Calculated properties

| Formula | Space group | System | Theory | Specific surface energy [J/m2] |
|---|---|---|---|---|
| In2SbAs | P-4m2, No. 115 | (113)-oriented surface | DFT-r2SCAN | 0.57 |
| CuZr4P | P4/mcc, No. 124 | (111)-oriented surface | DFT-r2SCAN | 1.86 |
| BiSc2Se | P63/mmc, No. 194 | (10-12)-oriented surface | DFT-r2SCAN | 0.71 |
| Hg2Tl5Te5 | C2/m, No. 12 | (11-1)-oriented surface | r²SCAN+rVV10 | 0.31 |
| Ga2Mo3TaC2 | P3m1, No. 156 | (0001)-oriented surface | DFT-r2SCAN | 2.35 |
| Hf3Sc | P63/mmc, No. 194 | (11-22)-oriented surface | DFT-r2SCAN | 2.04 |
| CaAgAs | P-62m | (10-11) surface | DFT-r2SCAN | 0.86 |
| SnHfBa2O6 | Fm-3m, No. 225 | (110)-oriented surface | DFT-r2SCAN | 1.46 |